Simulation summary

perovskite InLaO$_{3}$, bromine interstitial defect | DFT-r2SCAN | M$_{tot}$(host cell + one Br atom) − M$_{tot}$(host cell): 1 μ_B
GaSc$_{3}$O$_{6}$ (space group R-3) | r²SCAN+rVV10 | shear modulus: 86 GPa | E-modulus: 225 GPa
Ga$_{3}$Ru$_{4}$V (space group I4/mmm) | DFT-r2SCAN | ρ: 10.30 g/cc | energy above the lowest-energy combination of other phases: 1 meV/atom | cohesive energy: 5.25 eV/atom | density of states at the Fermi level: 0.66 per eV per atom
SrZrN2 (space group R-3m) | DFT-r2SCAN | ρ: 5.89 g/cc | cohesive energy: 5.83 eV/atom